DFT results

Q: What does r²SCAN give for TaFe4P2 (P4_2/mnm, tetragonal)?
A: The magnetic moment is 1.22 μB per atom.

Q: What does r²SCAN give for TaW2N5 (Cmcm, orthorhombic)?
A: The magnetic moment is 0.00 μB per atom.

Task: estimate the r2SCAN+rVV10 result for NiCuCd2Zn2 (Amm2, orthorhombic).
Answer: magnetic moment 0.00 μB per atom

Q: What does r²SCAN give for ZrFeSb (F-43m, cubic)?
A: The magnetic moment is 0.33 μB per atom.

Task: estimate the r2SCAN+rVV10 result for SnCF8 (Pc, monoclinic).
Answer: magnetic moment 0.00 μB per atom

Q: What does r2SCAN+rVV10 give for InC (Pc, monoclinic)?
A: The magnetic moment is 0.00 μB per atom.

Task: estimate the r2SCAN+rVV10 result for Y3O3TeCl (P4mm, tetragonal) (remark: the magnetic order is undecided).
Answer: magnetic moment 0.00 μB per atom

Task: estimate the r2SCAN+U result for InTiO3 (C2/m, monoclinic).
Answer: magnetic moment 0.00 μB per atom

Task: estimate the r²SCAN result for Y2Fe2C2H (Pmmm, orthorhombic).
Answer: magnetic moment 0.00 μB per atom

Task: estimate the r²SCAN result for BaSbTe3 (P21/c).
Answer: magnetic moment 0.00 μB per atom

Task: estimate the HSE06 result for Bi2Pa2NpHfO12 (C2/m, monoclinic) (remark: the magnetic order is undecided).
Answer: magnetic moment 0.00 μB per atom

Task: estimate the r2SCAN+rVV10 result for SrCdAlF7 (Pnma, orthorhombic).
Answer: magnetic moment 0.00 μB per atom

Q: What does r2SCAN+U give for Bi2Mn2O7 (Fd-3m, cubic)?
A: The magnetic moment is 0.00 μB per atom.

Task: estimate the r²SCAN result for Ca2La2O5 (C2/m, monoclinic).
Answer: magnetic moment 0.00 μB per atom

Task: estimate the r²SCAN result for BaHfAg4 (P6/mmm, hexagonal).
Answer: magnetic moment 0.00 μB per atom

Q: What does r2SCAN+rVV10 give for Rb2CrTe2 (Cmce) (remark: the magnetic order is undecided)?
A: The magnetic moment is 0.00 μB per atom.